Q: What does r²SCAN give for cubic Y2O3 (Ia-3) (at 600 K)?
A: The cubic forces at classical thermal displacements percent of harmonic is 20, the four phonon percent of heat carrying phonons scattering is 4 and the tunnelling percent of conductivity is 15.

Q: What does r²SCAN+rVV10 give for tetragonal Zn2SnSe4 (No. 121) (temperature: 600 K)?
A: The cubic forces at classical thermal displacements percent of harmonic is 27, the four phonon percent of heat carrying phonons scattering is 17 and the tunnelling percent of conductivity is 4.

Q: What does r²SCAN give for trigonal BaBiSbO6 (No. 163) (temperature: 600 K)?
A: The cubic forces at classical thermal displacements percent of harmonic is 20, the four phonon percent of heat carrying phonons scattering is 12 and the tunnelling percent of conductivity is 12.

Task: estimate the r²SCAN result for Cu3CrSe4 (P-43m) (at 300 K).
Answer: cubic forces at classical thermal displacements percent of harmonic 23, four phonon percent of heat carrying phonons scattering 13 and tunnelling percent of conductivity 2

Q: What does r²SCAN+rVV10 give for rhombohedral SnS2 (No. 166) (temperature: 600 K)?
A: The cubic forces at classical thermal displacements percent of harmonic is 22, the four phonon percent of heat carrying phonons scattering is 7 and the tunnelling percent of conductivity is 3.

Task: estimate the r²SCAN+rVV10 result for monoclinic Cu2HgGeTe2Se2 (No. 5) (temperature: 300 K).
Answer: cubic forces at classical thermal displacements percent of harmonic 24, four phonon percent of heat carrying phonons scattering 24 and tunnelling percent of conductivity 5

Q: What does r²SCAN+U give for Ca2MnTiO6 (P21/c) (at 300 K)?
A: The cubic forces at classical thermal displacements percent of harmonic is 14, the four phonon percent of heat carrying phonons scattering is 8 and the tunnelling percent of conductivity is 13.

Task: estimate the r²SCAN+U result for monoclinic ScVSbO6 (No. 15) (temperature: 300 K).
Answer: cubic forces at classical thermal displacements percent of harmonic 14, four phonon percent of heat carrying phonons scattering 3 and tunnelling percent of conductivity 7

Task: estimate the r²SCAN result for orthorhombic Gd3GaO6 (No. 36) (temperature: 600 K).
Answer: cubic forces at classical thermal displacements percent of harmonic 23, four phonon percent of heat carrying phonons scattering 9 and tunnelling percent of conductivity 19

Q: What does r²SCAN+rVV10 give for cubic Sr3P2 (No. 206) (temperature: 600 K)?
A: The cubic forces at classical thermal displacements percent of harmonic is 27, the four phonon percent of heat carrying phonons scattering is 6 and the tunnelling percent of conductivity is 19.

Q: What does r²SCAN+rVV10 give for tetragonal SrGaAlTe4 (No. 125) (temperature: 300 K)?
A: The cubic forces at classical thermal displacements percent of harmonic is 19, the four phonon percent of heat carrying phonons scattering is 8 and the tunnelling percent of conductivity is 4.

Task: estimate the r²SCAN result for FeMo3S4 (P-1) (at 600 K).
Answer: cubic forces at classical thermal displacements percent of harmonic 19, four phonon percent of heat carrying phonons scattering 30 and tunnelling percent of conductivity 33

Q: What does r²SCAN give for monoclinic SrGa2Si2O8 (No. 14) (temperature: 600 K)?
A: The cubic forces at classical thermal displacements percent of harmonic is 20, the four phonon percent of heat carrying phonons scattering is 17 and the tunnelling percent of conductivity is 30.

Q: What does r²SCAN give for beta-SrAl2O4 (No. 173) (temperature: 300 K)?
A: The cubic forces at classical thermal displacements percent of harmonic is 15, the four phonon percent of heat carrying phonons scattering is 16 and the tunnelling percent of conductivity is 50.

Q: What does r²SCAN give for α-KGdW2O8 (temperature: 300 K)?
A: The cubic forces at classical thermal displacements percent of harmonic is 14, the four phonon percent of heat carrying phonons scattering is 10 and the tunnelling percent of conductivity is 13.

Q: What does r²SCAN give for orthorhombic BaLu2O4 (No. 62) (temperature: 300 K)?
A: The cubic forces at classical thermal displacements percent of harmonic is 15, the four phonon percent of heat carrying phonons scattering is 4 and the tunnelling percent of conductivity is 6.